When a surface W atom (bonded to 10 W, and to Cl of the adsorbate; level with the adsorbate-free surface's top heavy atom; one of 4 alike) beside reacted BCl3 (split into BCl (on W) and 2 × Cl (on W)) on W(110) (clean surface) (coverage 0.88 × 10¹⁴ cm⁻²) is calculated with PBEsol ΔSCF on r²SCAN+rVV10 geometries (remark: its lab check passed, but had no case like this; other products may be lower), the binding energy of the W 4f7/2 photoemission line (zero at the Fermi level, calibrated using one measured line) is 31.24 eV and the W 4f7/2 chemical shift referenced to the substrate's own W 4f7/2 line is -0.16 eV.